Simulation summary

| formula | space group | case | method | calculated band gap [eV] | lab value |
|---|---|---|---|---|---|
| Ge5SiN8 | Pm | (100) plane strained biaxially by +1% | HSEsol | 3.86 | - |
| C15 MgZn2 | Fd-3m | - | r²SCAN+SOC | 0.00 | MgZn2 (phase not stated): band gap = 0 eV (metallic, no gap) |